Simulation summary

Calculations on the gas-phase protolysis SiH3Br + H2 → SiH4 + HBr with ωB97M-V//ωB97X-D3(BJ) yield a Eckart tunneling factor at the highest transition state (100 °C) of 1.6, a Eckart tunneling factor at the highest transition state (200 °C) of 1.3, a Eckart tunneling factor at the highest transition state (300 °C) of 1.2 and a Eckart tunneling factor at the highest transition state (400 °C) of 1.2. Calculations on an ordered monolayer of the amine C12H27N (R-NH2 → RNH2*, R = dodecyl) on unfunctionalized TiC(100) (grafting density 3.57 molecules/nm², 1 per simulation cell) with BEEF-vdW on rev-vdW-DF2 geometries (remark: not checked against measurements) yield a reaction energy per molecule (from the uncoated surface and the gas, negative if favourable) of -1.17 eV and a work function of the uncoated surface of 4.66 eV. Calculations on the reaction Hf(acnac)3* + F* → Hf vacancy + HfF(acnac)3(g) (acnac = 4-iminopent-2-en-2-olate) at a top Hf atom (originally bonded to 6 F; already out on the surface, 6.3 Å from its lattice site) on F-terminated m-HfO2(-111) (18.3 F nm⁻²) (on a reconstructed surface, cell area 1.31 nm²) with HSE06-D3(BJ)//r2SCAN+rVV10 (remark: not checked against measurements; crowded by its periodic images; includes a rearrangement of the surface; the surface has many rebuilt forms, and lower ones may exist; the surface is metastable, as it has a lower form) yield a desorption energy of the etch product of 4.02 eV. With HSE06-D3(BJ)//r2SCAN+rVV10, we obtain for the ligand transfer F* + BCl3 → Cl* + BFCl2, which hands Cl to a top Al atom (originally bonded to 2 O and 2 F) on fluorinated α-Al2O3(0001) with 10.2×10¹⁴ F/cm² (surface unit cell of 1.37 nm²) (remark: not checked against measurements; the starting site has a lower form) an energy of the most strongly bound state found (relative to the separated reactants) of -0.88 eV and a reaction energy (from the most strongly bound state found to the separated products) of 0.42 eV. With r2SCAN+rVV10, we obtain for the reaction O-Si(OEt)3* + O → O-Si(OEt)2(OCHMe)* + OH (hydrogen abstraction by a radical; following O-H* + Si(OEt)4 → O-Si(OEt)3* + EtOH; the grafted Si is bonded to one O of the surface) on α-cristobalite SiO2(101) with 4.9 single silanols per nm² (1.63 nm² cell) (remark: not checked against measurements) a reaction energy (from the separated reactants to the separated products) of -0.38 eV, a reaction energy (from the separated reactants to the adsorbed products, before desorption) of -0.58 eV and a desorption energy of the gaseous product of 0.20 eV. With DD-RSH-CAM, we obtain for erbium substituting for boron in c-BN a highest stable charge of 1 e and a lowest stable charge of 0.00 e. Calculations on an N vacancy near the Si3N4/GaN interface, polar faces of GaN (0.8 Å inside GaN from its N-polar (000-1) interface with Si3N4 (interface 2), bonded to 3 Ga and 1 Si) with DFT-HSE06 (remark: one site in one model; shallow levels aren't counted) yield a stable charge with the Fermi level at the VBM of GaN of 1 e and a stable charge with the Fermi level at the CBM of GaN of -2 e. With RPBE on r2SCAN geometries, we obtain for a Fe substitutional on N (FeN) in Ti2CN [I4_1/amd] (ordered alloy) (remark: not checked against measurements) a solution energy (against bulk Fe and N2) of 6.01 eV. Calculations on polar orthorhombic HfO2 (space group 29) with cation-site Tm at 6.25% and compensating O vacancies on 1.56% of the O sublattice (zero stress, one Hf30Tm2O63 special quasirandom structure (SQS)) with DFT-r2SCAN (remark: not checked against measurements; 4f levels left out) yield a calculated band gap (counting any defect levels) of 3.90 eV. Calculations on an O atom (bonded to 1 Ga and 3 Zn; 3.15 Å from the defect) at an O vacancy with one H 2.5 Å away (charge -1; as H on metal; the missing O was bonded to 1 Ga and 3 Zn; the metals nearest to the vacant site are Ga at 1.6 Å, Zn at 1.6 Å, Zn at 1.7 Å, Zn at 2.5 Å and Ga at 3.2 Å) in amorphous GaZnO_x (Ga/Zn = 1/5) with DFT-r2SCAN (remark: not checked against measurements; a learned potential made the glass; metals trap two of the electrons, and in HSE06 such forms are almost never as stable as charge +1; without the cell's charged background, about 0.2 eV higher per unit of positive charge; with the core hole its sign may differ) yield an initial-state O 1s binding-energy shift (relative to its element's mean in the defect-free film) of 0.14 eV and an initial-state O 1s binding-energy shift (relative to the same atom without the defect) of -0.16 eV. With DFT-PBEsol, we obtain for the open step along [11-2] on the (111) surface of Pt [Fm-3m] (unreconstructed, one layer high, from the vicinal (243) surface with terraces 8.3 Å wide, for the Pt atom with 8 neighbours within 3.32 Å) an outward displacement from the bulk site (normal to the vicinal surface) of -0.13 Å, a mean change in its bond lengths from the bulk of -1.4 % and a centre of its occupied d states (relative to the Fermi level) of -2.74 eV. Calculations on Mo2C [Pbcn] (ζ-Fe2N-type structure, axes a < c < b) with DFT-r2SCAN yield a Bader charge of C (on the site beside 6 Mo) of -1.56 e and a Bader charge of Mo (on the site beside 3 C) of 0.78 e. With r2SCAN+rVV10, we obtain for the reaction H2O(g) → OH* + H* (dissociative adsorption; OH goes to the Ga atom and H to the As atom) at two top atoms that face each other across a trough (bare Ga and bare As) on GaAs(110) clean surface (surface cell area 1.35 nm²) a length of the new O-Ga bond in the product of 1.84 Å and a length of the new H-As bond in the product of 1.51 Å. With harmonic transition-state theory on r2SCAN+rVV10//rev-vdW-DF2, we obtain for the reaction AlCpCl2* → AlCpCl* + Cl* on Al-terminated NiAl(100) (remark: the same calculation in rev-vdW-DF2 missed its lab check on barriers) a log10 of the reaction probability per collision from the gas (300 °C) of 0.0. With PBEsol ΔSCF on r2SCAN+rVV10 geometries, we obtain for a surface N atom (bonded to 5 Ta, and to Ga of the adsorbate; 0.5 Å below the adsorbate-free surface's top heavy atom) beside intact adsorbed GaMe3 on clean cubic TaN(100) in a distorted geometry (coverage 0.65 × 10¹⁴ cm⁻²) (remark: its lab check passed, but had no case like this; the thin slab distorts; the surface is metastable, as it has a lower form; the slab is probably too thin, so it may be 0.4 eV off) a core-level N 1s binding energy (from the Fermi level, calibrated to one measured line) of 397.95 eV and a core-level N 1s binding-energy shift (relative to the substrate's own line) of -0.69 eV. Calculations on a gain peak (mostly the C-H stretch of CH3 bonded to N; the higher in wavenumber of 2 such) in the infrared difference spectrum (after less before, reacting groups only, field normal to the surface, 20 cm-1 line width) of the step SiMe3(NMe2) → SiMe3* + NMe2* on Ru(0001), with a quarter layer of O in hcp hollows (2×2) (1.0 nm² cell) with r2SCAN+rVV10 (remark: not checked against measurements; the product may have lower forms) yield an infrared intensity gained (per cell, as that of one line of the same height) of 17 km/mol. With r2SCAN+rVV10//rev-vdW-DF2, we obtain for dissociation of adsorbed SiCl2CH3 into SiClCH3* and Cl* on Si-terminated Mo5Si3(110) (remark: not checked against measurements) a reaction energy (each species adsorbed separately) of -0.79 eV. Calculations on a single oxygen vacancy flanked by 2 N that substitute for 2 O, near the interface of amorphous Al2O3 on amorphous InGaZnO4 (within non-crystalline Al2O3, 5.1 Å from interface no. 1) with DFT-r2SCAN (remark: one site in one model; a metastable level in HSE06; the defect moves or rebonds away from this site; includes a wider rearrangement of the stack; an unsure charge correction; the same calculation in HSE06 missed its lab check) yield a transition level above valence band of amorphous InGaZnO4 (+5/+4) of 1.51 eV. With optB86b-vdW on r2SCAN geometries, we obtain for Ir on N's site in Nb4N3 [I4/mmm] (the lowest of the inequivalent sites) (remark: not checked against measurements) a solution energy (against bulk Ir and N2) of 7.03 eV. Calculations on the S-vacancy pair (SO–VO) in B4 ZnO (charge +1, spin 1/2, about Cs symmetry, nucleus: O with 4 Zn at 1.93 to 2.00 Å, 1.93 Å from the atom with the most spin, mean of 2 alike) with PBEsol on HSE06 geometries (remark: this charge is never the stable one) yield an isotropic ¹⁷O hyperfine coupling a of -10.7 MHz, an axial ¹⁷O hyperfine coupling b (A∥ = a + 2b) of -4.18 MHz, a quadrupole coupling eQVzz/h of ¹⁷O of -1.48 MHz and a net spin on the atom (in its Voronoi cell) of 0.027 electrons. With rev-vdW-DF2//r2SCAN+rVV10, we obtain for the etch step (*N)GeF3 + HF(g) → *NH + GeF4(g) (HF breaking the last Ge-N back bond; once the site has reacted with 2 HF; Ge in place of the reacting Si atom; the site also has a dative bond to *NH; the site also has a dative bond to *NH2) on β-Si3N4(0001) surface with 6.0 NH2 groups and 6.0 NH groups per nm² (1.50 nm² supercell) (remark: not checked against measurements; other bonds change too; the reference surface relaxed to a lower form) a reaction energy (from the separated reactants to the separated products) of 0.56 eV. With HSE06 on r2SCAN geometries, we obtain for an O atom (bonded to 4 In; 2.80 Å from the defect) at an O vacancy holding two H (charge 0; as two H on metals; the missing O was bonded to 4 In; nearest metals In at 2.2 Å, In at 2.2 Å, In at 2.2 Å, In at 2.4 Å and In at 3.7 Å) in amorphous InGaO_x (In/Ga = 3/1) (remark: such values missed their lab check; a learned potential made the glass) a quadrupole coupling C_Q of ¹⁷O of -2.47 MHz. Calculations on C on O's site next to Ge on Ga's site in β-Ga2O3 [C2/m] (charge 0, at a 3-fold site of O and a 4-fold site of Ga, C1 symmetry, atom: the defect's C, with 1 Ge and 2 Ga as neighbours) with DFT-r2SCAN yield a single-atom (Einstein) wavenumber (stiffest axis, with all other atoms held) of 866 cm-1, a single-atom (Einstein) wavenumber (middle axis, with all other atoms held) of 815 cm-1 and a single-atom (Einstein) wavenumber (softest axis, with all other atoms held) of 359 cm-1. With r2SCAN+rVV10//rev-vdW-DF2, we obtain for the reaction Rh(acac)(cod)* → Rh(CH3C(O)CHC(CH2)O)(cod)* + H* on Rh(211) precovered with 1.1 acac per nm² (1.78 nm² cell, acac: acetylacetonate, cod: 1,5-cyclooctadiene) (remark: the same calculation in rev-vdW-DF2 missed its lab check on clean surfaces' barriers; the clean surface was searched harder than the layer; the slab's lower magnetic state isn't used) an energy of the transition state less that on the clean surface, both relative to the gas of 0.04 eV. Calculations on the etch step (*Ge)2(*GeH)Ge(OH) + HCl(g) → (*Ge)(*GeH)GeCl(OH) + *GeH (HCl breaking the Ge-Ge back bond) on Ge(100)-(2×1), with one OH and one H on each dimer, and every OH on the same side of the row (at the Ge that starts bonded to O at 1.80, Ge at 2.44, Ge at 2.45 and Ge at 2.52 Å, whose 2.45 Å bond breaks, 1.28 nm² cell) with transition-state theory on HSE06-D3(BJ)//r2SCAN+rVV10 (remark: r2SCAN+rVV10 missed its lab check on barriers; a higher saddle may lie on the way; a lower path may exist; the saddle covers only a later part of the step) yield a log10 of the rate of crossing the barrier in s⁻¹ (from the gas at 1 Torr, per free site, 25 °C) of -23.7, a log10 of the rate of crossing the barrier in s⁻¹ (from the gas at 1 Torr, per free site, 250 °C) of -12.3 and a log10 of the rate of crossing the barrier in s⁻¹ (from the gas at 1 Torr, per free site, 600 °C) of -6.1. With PBEsol on HSE06 geometries, we obtain for an O vacancy with added Cl (charge +1; 2.5 Å into the amorphous InGaZnO4 from the interface; nearest its centre are Cl at 0.0 Å, Zn at 2.4 Å and Ga at 2.7 Å) in a stack of amorphous SiO2 on amorphous InGaZnO4 (remark: atoms' shifts narrowly missed their lab check; one small model of the interface; includes a wider rearrangement of the stack) an initial-state Ga 2p binding-energy shift caused by the defect (one atom 3.5 Å from the defect's centre) of 0.17 eV and an initial-state O 1s binding-energy shift caused by the defect (one atom 3.6 Å from the defect's centre) of 0.08 eV. With DFT-HSE06, we obtain for an oxygen vacancy with N added, close to the interface between Al2O3 and As-terminated In0.5Ga0.5As(001) (in amorphous Al2O3, 1.0 Å from interface 1, where the upper (001) face of In0.5Ga0.5As, terminated by As, meets Al2O3) (remark: one site in one model; one charge is only metastable; this method missed its lab check) a transition level above valence band of In0.5Ga0.5As (+1/-1) of -0.27 eV and a transition level above valence band of In0.5Ga0.5As (0/-1) of -0.59 eV. With collision-limit rate theory on ωB97M-V//ωB97X-D3(BJ), we obtain for the gas-phase protolysis Sc(OH)Br2 + H2O → Sc(OH)2Br + HBr (remark: this method missed its lab check on rates; no saddle was found, and the real rate may be far lower; the pair may be trapped as a complex) a log10 of an upper bound on the rate constant in cm³ molecule⁻¹ s⁻¹ (100 °C, high-pressure limit) of -14.0, a log10 of an upper bound on the rate constant in cm³ molecule⁻¹ s⁻¹ (200 °C, high-pressure limit) of -12.9, a log10 of an upper bound on the rate constant in cm³ molecule⁻¹ s⁻¹ (300 °C, high-pressure limit) of -12.1 and a log10 of an upper bound on the rate constant in cm³ molecule⁻¹ s⁻¹ (400 °C, high-pressure limit) of -11.6. Calculations on a (0001)-oriented surface of AlN [P6_3mc] (top N atom of the N-terminated face of a 19.9 Å wurtzite slab with an Al-terminated back face, cut between layers spaced 1.90 Å, relaxed in a 1×1 supercell) with DFT-r2SCAN (remark: may depend on the slab's thickness) yield an outward displacement from the bulk site of -0.21 Å, a lateral displacement from the bulk site of 0.00 Å, a Bader charge of -1.94 e, a shortest N-Al distance of 1.833 Å and an atomic magnetic moment of 0.40 μB. Calculations on the F-Ga pair (FO–GaZr) in m-ZrO2 (charge +1, spin 1/2, on the O site with 3 Zr at a mean 2.09 Å, about C1 symmetry, nucleus: Ga with 5 O at 1.90 to 2.12 Å, part of the defect, 2.12 Å from the atom with the most spin) with DFT-HSE06 (remark: a lower, rearranged state exists; the isotropic part lacks core polarization) yield an isotropic ⁶⁹Ga hyperfine coupling a of -52.6 MHz and an axial ⁶⁹Ga hyperfine coupling b (A∥ = a + 2b) of -0.82 MHz. With ωB97M-V//ωB97X-D3(BJ), we obtain for gaseous Cr(CO)4(NCMe) (name: (acetonitrile)tetracarbonylchromium) (remark: not checked against measurements; the double hybrid and the other functionals disagree) a vertical ionization energy of 6.84 eV and a vertical electron affinity of 0.72 eV. Calculations on Cu at an interstitial site (Cu_i) in InAl3As4 [P-43m] (ordered alloy, chemical potentials referenced to the elemental phases) with rev-vdW-DF2 with HSE06 band edges (remark: a lower state may be missing; not checked against measurements) yield a formation energy with Fermi level in mid gap of 1.37 eV and a most stable charge with Fermi level in mid gap of 1 e.